crystal, symmetry, system, method, remark, result
GeSi5C5Sn, Pm, -, PBEsol, -, density of states within about 0.4 eV of the Fermi energy 0.087 states/eV per atom
LaBiO2Se(010) slab, P21/m, 4.1 Å film, PBEsol, -, EA 2.3 eV
Zr4InC2Se, P-6m2, "Sn substituting for Zr (site 2 of 2), 1 in 16", PBEsol, -, density of states within about 0.4 eV of the Fermi energy 0.303 states/eV per atom
Rb2PdH2(001) slab, I4/mmm, 19.0 Å film, r²SCAN+rVV10+SOC, -, surface formation energy 0.2 J m-2
Ca2MgS3, P-3m1, -, r2SCAN, -, cell length a 3.913 angstrom; lattice parameter c 9.589 angstrom
Ge3C(11-20) slab, R-3m, 9.1 Å film, HSE06, -, WF 4.6 eV
LaYNi2Ge4, C2, "As_Ge (site 1 of 4), 1 in 16", PET-OMat-S (machine-learned potential), -, energy of substitution -0.2 eV
Hf2Zn3In, Fmmm, "V_Hf^× (next to 2 Hf, 2 In and 10 Zn), 36-atom cell, from the pure elements", HSE06, doubtful: it includes the strain energy of another functional's geometry, E_form 2.3 eV